DFT results

* an O vacancy near the interface of amorphous HfO2 on amorphous In2O3, 6.5 Å into the amorphous In2O3 from interface 1, at a site bonded to 4 In: HSE06 (remark: one site in one model; one charge is only metastable; the glass itself may hold the carrier; a charge may be bound only by the small cell; a lower structure may be missing; this method missed its lab check) vertical level above valence band of amorphous In2O3 (charge +1 to +2) 2.06 eV, relaxation energy after the vertical transition (charge +1 to +2) 0.46 eV, mass-weighted displacement ΔQ between the charge states (+2/+1) 4.3 amu^½ Å